DFT results

crystal, system, method, mean electron mass [m_e]
4H-cadmium iodide, "2D form, 3 layers", DFT (LDA), 0.39